Calculated properties

Si_3≡C• defect near the interface of SiO2 on the polar faces of 4H-SiC, 0.8 Å into the 4H-SiC from interface 2, the C face, (000-1), of 4H-SiC against SiO2, total charge 0, reaction: C• + H2 → C-H + H; r2SCAN (remark: one path at one site in one model; the products have a lower arrangement; the same calculation in HSE06 missed its lab check); E_FS relative to neutral DB + H2(g) 0.41 eV